crystal; symmetry; theory; frequency of the most intense IR-active phonon [cm⁻¹]; IR intensity of the most intense mode [km/mol]; IR intensity summed over all modes [km/mol]; highest longitudinal-optic (LO) polar mode frequency [cm⁻¹]
monoclinic BaCuFeF7; Cc; r²SCAN+U and HSE06; 498; 547; 2769; 605